{"compound": "KLiO", "space_group": "Cmce", "system": "temperature: 300, bands: hse06, carriers: electrons, doping: 19", "method": "AMSET (r2SCAN's bands fitted to HSE06's, without spin-orbit coupling)", "Seebeck coefficient with 10¹⁹ electrons per cm³ at 300 K by AMSET [μV/K]": -177, "peak power factor with electrons at 300 K by AMSET [μW/(cm K²)]": 2.5, "peak power factor with electrons at 300 K by AMSET along the best axis [μW/(cm K²)]": 3.0, "ratio of the best axis's peak power factor with electrons at 300 K by AMSET to the worst axis's at that doping": 1.3, "peak figure of merit with electrons at 300 K for an assumed lattice": 0.07}
{"compound": "Hf2AlC MAX phase", "space_group": "P63/mmc", "method": "r2SCAN meta-GGA", "mean ε2 of the transitions between bands from 800 to 2500 nm": 19.0, "mean absorption of a small sphere in water from 700 to 1350 nm [μm² per μm³]": 6.2, "mean absorption of a small sphere in water from 400 to 700 nm [μm² per μm³]": 14.9}
{"compound": "In7AlAs8", "space_group": "F-43m", "method": "r2SCAN meta-GGA", "lattice thermal conductivity along a at 300 K by the Boltzmann equation in r2SCAN [W/(m K)]": 16.67, "lattice thermal conductivity along b at 300 K by the Boltzmann equation in r2SCAN [W/(m K)]": 16.67, "lattice thermal conductivity along c at 300 K by the Boltzmann equation in r2SCAN [W/(m K)]": 16.67, "free path beyond which half of the heat is carried at 300 K by the Boltzmann equation in r2SCAN [nm]": 316.3, "mean lattice thermal conductivity with one isotope of each element at 300 K by the Boltzmann equation in r2SCAN [W/(m K)]": 16.70, "share of the heat-carrying phonons' scattering that is by four-phonon collisions at 300 K by the Boltzmann equation in r2SCAN [%]": 15.0}
{"compound": "La2Y2Rh3", "space_group": "C2/m", "method": "r2SCAN meta-GGA", "density [g/cm³]": 7.34, "energy above competing phases [meV/atom]": 79, "cohesive energy [eV/atom]": 5.32, "states at Fermi level [per eV per atom]": 0.62}
{"compound": "Sr2SiS4", "space_group": "P21/m", "method": "r2SCAN+rVV10", "net magnetic moment [μB/atom]": 0.00}
{"compound": "RbCOF3", "space_group": "P2_1/c", "system": "(1 0 -2)-oriented surface", "method": "r2SCAN+rVV10", "surface energy [J/m2]": 0.20}
{"compound": "SbTe2Se6", "space_group": "P-31m", "method": "r2SCAN+rVV10", "density [g/cm³]": 5.80, "energy above competing phases [meV/atom]": 32, "cohesive energy [eV/atom]": 2.73, "states at Fermi level [per eV per atom]": 0.37}
{"compound": "Sr3Ta6Si4O26", "space_group": "P-62m", "method": "r2SCAN meta-GGA", "lattice thermal conductivity along a at 300 K by the Boltzmann equation in r2SCAN [W/(m K)]": 1.13, "lattice thermal conductivity along b at 300 K by the Boltzmann equation in r2SCAN [W/(m K)]": 1.13, "lattice thermal conductivity along c at 300 K by the Boltzmann equation in r2SCAN [W/(m K)]": 2.09, "free path beyond which half of the heat is carried at 300 K by the Boltzmann equation in r2SCAN [nm]": 1.7, "mean lattice thermal conductivity with one isotope of each element at 300 K by the Boltzmann equation in r2SCAN [W/(m K)]": 1.48, "share of the heat-carrying phonons' scattering that is by four-phonon collisions at 300 K by the Boltzmann equation in r2SCAN [%]": 16.7}
{"compound": "CuCo4Se8", "space_group": "F-43m", "system": "(1 0 0)-oriented surface, NSP calculation", "method": "r2SCAN meta-GGA", "surface energy [J/m2]": 0.44}
{"compound": "Hf3ZrC4", "space_group": "Pm-3m", "method": "DFT (PBEsol)", "bulk modulus [GPa]": 246}
{"compound": "Sc4Sb3S", "space_group": "Cmmm", "method": "the Boltzmann equation for a metal (r2SCAN, scaled by Ziman's formula, with PBEsol's spin-orbit correction)", "phonon-limited resistivity at 77 K by Ziman's formula in r2SCAN, with any correction for spin-orbit coupling [μΩ cm]": 3.77}
{"compound": "Ca3TeO6", "space_group": "P2_1/c", "method": "G0W0 with the Bethe-Salpeter equation (from r2SCAN)", "energy of the lowest direct exciton by G0W0 and the Bethe-Salpeter equation [eV]": 5.39, "theoretical binding energy of the exciton that the optical gap counts [eV]": 1.34}
{"compound": "LiLa4NiO8", "space_group": "Cmmm", "method": "r2SCAN+U", "density [g/cm³]": 6.85, "energy above competing phases [meV/atom]": -37}
{"compound": "Pb5ZrTi4O15", "space_group": "Cmm2", "method": "r2SCAN meta-GGA", "net magnetic moment [μB/atom]": 0.00}
{"compound": "YRuGa2", "space_group": "Pnma", "method": "r2SCAN meta-GGA", "net magnetic moment [μB/atom]": 0.00}
{"compound": "TiS", "space_group": "P-6m2", "method": "G₀W₀@r2SCAN", "lifetime of electrons at 2 eV by G0W0 [fs]": 5.4, "inelastic mean free path of electrons at 2 eV by G0W0 [nm]": 1.4, "inelastic mean free path of electrons at 5 eV by G0W0 [nm]": 0.6, "lifetime of holes at 2 eV by G0W0 [fs]": 3.6, "inelastic mean free path of holes at 2 eV by G0W0 [nm]": 1.54}
{"compound": "Sr2CuTeO6", "space_group": "I4/m", "method": "Meep, on r2SCAN+U with the gap of HSE06", "wire-grid extinction ratio at 193 nm [dB]": 12.7, "wire-grid transmittance at 193 nm [%]": 49}
{"compound": "CaHf(BO3)2", "space_group": "R-3", "system": "temperature: 300, mass of: Hf, mass: 118.7", "method": "Boltzmann equation in r2SCAN, with Hf's mass set to 118.7", "share of the lattice thermal conductivity that is tunnelling between modes at 300 K by the Boltzmann equation in r2SCAN, with one element's mass changed [%]": 3.67, "share of the heat-carrying phonons' scattering that is by four-phonon collisions at 300 K by the Boltzmann equation in r2SCAN, with one element's mass changed [%]": 4.6, "free path beyond which half of the heat is carried at 300 K by the Boltzmann equation in r2SCAN, with one element's mass changed [nm]": 28.1, "lattice thermal conductivity along a at 300 K by the Boltzmann equation in r2SCAN, with one element's mass changed [W/(m K)]": 8.44, "lattice thermal conductivity along b at 300 K by the Boltzmann equation in r2SCAN, with one element's mass changed [W/(m K)]": 8.44, "lattice thermal conductivity along c at 300 K by the Boltzmann equation in r2SCAN, with one element's mass changed [W/(m K)]": 5.07}
{"compound": "CdSiP2", "space_group": "I-42d", "method": "optB86b-vdW", "formation energy [eV/atom]": -0.20, "lab value": "formation enthalpy -108.8 kJ/mol"}
{"compound": "Tl2Hg5Te8", "space_group": "I-4m2", "method": "r2SCAN+rVV10", "volume [Å³/atom]": 35.2}
{"compound": "Mo3Zn3N", "space_group": "Fd-3m", "method": "r2SCAN meta-GGA", "density [g/cm³]": 9.28, "energy above competing phases [meV/atom]": -26, "cohesive energy [eV/atom]": 3.95, "states at Fermi level [per eV per atom]": 0.54}
{"compound": "orthorhombic CaBi2Ta2O9", "method": "HSE06 hybrid DFT", "theoretical band gap [eV]": 4.30}
{"compound": "MgPd2In3", "space_group": "Cmcm", "method": "r2SCAN meta-GGA", "density [g/cm³]": 7.76, "energy above competing phases [meV/atom]": 18, "cohesive energy [eV/atom]": 3.36, "states at Fermi level [per eV per atom]": 0.22}
{"compound": "Y3ZrO6", "space_group": "R-3", "method": "r2SCAN+rVV10", "net magnetic moment [μB/atom]": 0.00}
{"compound": "HfMoSi", "space_group": "Pnma", "method": "vdW-DF-cx", "net magnetic moment [μB/atom]": 0.00}
{"compound": "Sc4RuAl3", "space_group": "Im-3m", "method": "r2SCAN meta-GGA", "density [g/cm³]": 4.07, "energy above competing phases [meV/atom]": 29, "cohesive energy [eV/atom]": 4.68, "states at Fermi level [per eV per atom]": 0.78}
{"compound": "CsLiCrO4", "space_group": "P2_1/c", "method": "r2SCAN meta-GGA", "shear modulus [GPa]": 11, "Young's modulus [GPa]": 29}
{"compound": "Ce3SbTe2", "space_group": "Immm", "method": "r2SCAN+rVV10", "density [g/cm³]": 6.65, "energy above competing phases [meV/atom]": -6, "cohesive energy [eV/atom]": 5.08, "states at Fermi level [per eV per atom]": 0.81}
{"compound": "Mg2InSbN4", "space_group": "Pmn21", "system": "temperature: 300, mass of: In, mass: 24.3", "method": "Boltzmann equation in the hybrid HSE06, with In's mass set to 24.3", "mean lattice thermal conductivity at 300 K by the Boltzmann equation in HSE06, with one element's mass changed [W/(m K)]": 54.08, "lattice thermal conductivity in its best direction at 300 K by the Boltzmann equation in HSE06, with one element's mass changed [W/(m K)]": 59.89, "lattice thermal conductivity in its worst direction at 300 K by the Boltzmann equation in HSE06, with one element's mass changed [W/(m K)]": 45.01, "ratio of the best direction's lattice thermal conductivity to the worst's at 300 K by the Boltzmann equation in HSE06, with one element's mass changed": 1.33, "mean lattice thermal conductivity with one isotope of each element at 300 K by the Boltzmann equation in HSE06, with one element's mass changed [W/(m K)]": 56.28, "mean width of the phonons, as a share of their frequency, at 300 K by the Boltzmann equation in HSE06, with one element's mass changed [%]": 0.40}
{"compound": "Th2Au3Al4Si2", "space_group": "Cmmm", "system": "(131) surface", "method": "r2SCAN meta-GGA", "work function [eV]": 4.02}
{"compound": "CsSb2S4", "space_group": "P-1", "method": "r2SCAN+rVV10", "density [g/cm³]": 4.25, "energy above competing phases [meV/atom]": -13, "cohesive energy [eV/atom]": 3.32}
{"compound": "MoAlSi", "space_group": "P3_212", "method": "r2SCAN meta-GGA", "spin polarisation of the current, negative for the minority spin [%]": 0.00, "lowest plasma frequency of any direction [eV]": 2.43, "highest plasma frequency of any direction [eV]": 3.84, "resistivity times mean free path [10⁻¹⁶ Ω m²]": 18.0, "resistivity times mean free path, along the best axis [10⁻¹⁶ Ω m²]": 11.9, "resistivity times mean free path, along the worst axis [10⁻¹⁶ Ω m²]": 24.3}